Calculated properties

| formula | symmetry | case | functional | remark | result |
|---|---|---|---|---|---|
| 2H AlCu₃ martensite | - | a < b setting | LAK | not checked against measurements | areal ballistic conductance for transport normal to the (001) plane 0.912 ×10¹⁵ S/m²; areal ballistic conductance for transport normal to the (100) plane 1.06 ×10¹⁵ S/m²; areal ballistic conductance for transport normal to the (010) plane 0.918 ×10¹⁵ S/m²; areal ballistic conductance for transport normal to the (110) plane 0.988 ×10¹⁵ S/m²; areal ballistic conductance for transport normal to the (101) plane 1.00 ×10¹⁵ S/m²; areal ballistic conductance for transport normal to the (011) plane 0.937 ×10¹⁵ S/m² |
| ullmannite (NiSSb) | - | r2SCAN-optimized geometry | LAK | - | areal ballistic conductance for transport normal to the (001) plane 0.250 ×10¹⁵ S/m²; areal ballistic conductance for transport normal to the (110) plane 0.240 ×10¹⁵ S/m²; areal ballistic conductance for transport normal to the (111) plane 0.239 ×10¹⁵ S/m² |
| cubic LuNi₄Sn | F4̄3m | r2SCAN-optimized geometry | LAK | - | areal ballistic conductance for transport normal to the (001) plane 0.467 ×10¹⁵ S/m²; areal ballistic conductance for transport normal to the (110) plane 0.495 ×10¹⁵ S/m²; areal ballistic conductance for transport normal to the (111) plane 0.505 ×10¹⁵ S/m² |
| L12 Ag₃Mg | - | - | DFT (PBEsol) | not checked against measurements | areal ballistic conductance for transport normal to the (001) plane 0.837 ×10¹⁵ S/m²; areal ballistic conductance for transport normal to the (110) plane 0.902 ×10¹⁵ S/m²; areal ballistic conductance for transport normal to the (111) plane 0.882 ×10¹⁵ S/m²; average Sharvin conductance per unit area over all plane orientations 0.875 ×10¹⁵ S/m² |
| LaRhSi | P213 | r2SCAN structure | r2SCAN + SOC | - | areal ballistic conductance for transport normal to the (001) plane 0.194 ×10¹⁵ S/m²; areal ballistic conductance for transport normal to the (110) plane 0.196 ×10¹⁵ S/m²; areal ballistic conductance for transport normal to the (111) plane 0.201 ×10¹⁵ S/m² |
| orthorhombic Bi₅K₆Zn | Pmmn | r²SCAN geometry, a < c < b setting | LAK | without dispersion, so weakly bound layers or chains may lie too far apart; its Fermi surface is small, so slight doping could change this greatly | areal ballistic conductance for transport normal to the (111) plane 0.0798 ×10¹⁵ S/m² |
| orthorhombic IrNb | Pmma | - | HSE06 hybrid DFT | not checked against measurements; the lattice has imaginary phonons at 295 K in one or more functionals | areal ballistic conductance for transport normal to the (001) plane 0.773 ×10¹⁵ S/m²; areal ballistic conductance for transport normal to the (100) plane 0.661 ×10¹⁵ S/m²; areal ballistic conductance for transport normal to the (010) plane 0.941 ×10¹⁵ S/m²; areal ballistic conductance for transport normal to the (110) plane 0.950 ×10¹⁵ S/m²; areal ballistic conductance for transport normal to the (101) plane 0.782 ×10¹⁵ S/m²; areal ballistic conductance for transport normal to the (011) plane 0.972 ×10¹⁵ S/m² |
| tetragonal Ge₂Ir₂La | P4/nmm | r2SCAN-optimized geometry | DFT (PBEsol) | - | areal ballistic conductance for transport normal to the (001) plane 0.202 ×10¹⁵ S/m²; areal ballistic conductance for transport normal to the (100) plane 0.559 ×10¹⁵ S/m²; areal ballistic conductance for transport normal to the (110) plane 0.545 ×10¹⁵ S/m²; areal ballistic conductance for transport normal to the (101) plane 0.531 ×10¹⁵ S/m²; areal ballistic conductance for transport normal to the (111) plane 0.530 ×10¹⁵ S/m² |
| hexagonal HgPbSr | P6₃mc | r2SCAN-optimized geometry | HSE06 hybrid DFT | - | areal ballistic conductance for transport normal to the (0001) plane 0.0715 ×10¹⁵ S/m²; areal ballistic conductance for transport normal to the (101̄0) plane 0.0834 ×10¹⁵ S/m²; areal ballistic conductance for transport normal to the (112̄0) plane 0.0831 ×10¹⁵ S/m²; areal ballistic conductance for transport normal to the (101̄1) plane 0.0811 ×10¹⁵ S/m² |
| La2CuGe6 | Amm2 | r2SCAN structure, axes b < a < c | r2SCAN + SOC | - | areal ballistic conductance for transport normal to the (111) plane 0.320 ×10¹⁵ S/m² |
| rhombohedral Ca₃Pd₂ | R3̄ | r2SCAN-optimized geometry | r2SCAN + SOC | - | areal ballistic conductance for transport normal to the (0001) plane 0.271 ×10¹⁵ S/m²; areal ballistic conductance for transport normal to the (101̄0) plane 0.224 ×10¹⁵ S/m²; areal ballistic conductance for transport normal to the (112̄0) plane 0.224 ×10¹⁵ S/m²; areal ballistic conductance for transport normal to the (101̄1) plane 0.232 ×10¹⁵ S/m² |
| fcc Ca | Fm-3m | - | RPBE | not checked against measurements | areal ballistic conductance for transport normal to the (001) plane 0.634 ×10¹⁵ S/m²; areal ballistic conductance for transport normal to the (110) plane 0.587 ×10¹⁵ S/m²; areal ballistic conductance for transport normal to the (111) plane 0.581 ×10¹⁵ S/m²; average Sharvin conductance per unit area over all plane orientations 0.599 ×10¹⁵ S/m² |
| orthorhombic Rh₂Si | Pnma | - | LAK | not checked against measurements | areal ballistic conductance for transport normal to the (111) plane 0.509 ×10¹⁵ S/m²; average Sharvin conductance per unit area over all plane orientations 0.529 ×10¹⁵ S/m² |
| YMg4Cu | Cmmm | r2SCAN structure, axes c < a < b | r2SCAN meta-GGA | - | areal ballistic conductance for transport normal to the (001) plane 0.463 ×10¹⁵ S/m²; areal ballistic conductance for transport normal to the (100) plane 0.303 ×10¹⁵ S/m²; areal ballistic conductance for transport normal to the (010) plane 0.273 ×10¹⁵ S/m²; areal ballistic conductance for transport normal to the (110) plane 0.298 ×10¹⁵ S/m²; areal ballistic conductance for transport normal to the (101) plane 0.469 ×10¹⁵ S/m²; areal ballistic conductance for transport normal to the (011) plane 0.463 ×10¹⁵ S/m² |
| B2 BePd | Pm3̄m | - | RPBE | not checked against measurements; the lattice has imaginary phonons at 295 K in one or more functionals | areal ballistic conductance for transport normal to the (001) plane 0.917 ×10¹⁵ S/m²; areal ballistic conductance for transport normal to the (110) plane 0.918 ×10¹⁵ S/m²; areal ballistic conductance for transport normal to the (111) plane 0.956 ×10¹⁵ S/m²; average Sharvin conductance per unit area over all plane orientations 0.933 ×10¹⁵ S/m² |
| orthorhombic La₂Te₅ | Cmcm | r²SCAN geometry, a < c < b setting | r2SCAN + SOC | without dispersion, so weakly bound layers or chains may lie too far apart | areal ballistic conductance for transport normal to the (111) plane 0.334 ×10¹⁵ S/m² |